full-Heusler SnPd2Y (110), d_slab = 7.1 Å by mBEEF (remark: doubtful: it includes the strain energy of another functional's geometry) -> surface formation energy 0.98 J/m2
Zn2BaSb2 in Pnma, No. 62 by HSE06 -> computed lowest direct band-gap energy E_dir 0.294 eV
WRu4Al3 in I4/mmm by MACE-MPA-0 (machine-learned potential) -> compression modulus 266 GPa
Mo2C in Pbcn, Si substituting for C, 25% Si by PBEsol -> density of states N(E) averaged over approximately E_F ± 0.4 eV 0.609 states/eV per atom
Tl2AlF5 in Cmcm, Pb substituting for Tl, 1 in 8 by HSE06 -> a-axis lattice constant 9.000 Å, length of lattice vector b 9.012 Å, c-axis length 7.470 Å, average nearest-neighbor distance at the 10-coordinate dopant site 3.184 Å, volumetric strain based on volume per atom -0.449 %
BiCuTlCl6 in C2, No. 5 by HSE06 -> shortest interatomic contact 2.297 Å
AgRh2Ba4 in I-42d, No. 122, copper dopant on a silver site (CuAg), 1 in every 4 substituted by r2SCAN+SOC -> substitution energy E_sub 0.63 eV
GaMn2Mo (110) in P4/mmm, No. 123, d_slab = 6.3 Å by PBEsol (remark: doubtful) -> surface formation energy 2.16 J/m2
CdPb4Te5 (100) in C2/m, No. 12, d_slab = 7.7 Å by HSE06 -> surface formation energy 0.36 J/m2
Fe10Si, (100) thin film, thickness ~10 Å, Ru replacing the outermost Fe atoms by optB88-vdW -> total magnetic moment per atom 1.97 μ_B/atom
TiHfSi in P-62m, No. 189 by PBEsol -> cell volume per atom 16.8 Å3/atom
Ga7P3As4 in Imm2, No. 44, neutral missing arsenic atom (VAs) (site 1 of 4), 28-site supercell, all Δμ = 0 relative to the elemental phases by TM (remark: doubtful: it includes the strain energy of another functional's geometry) -> E_f 3.16 eV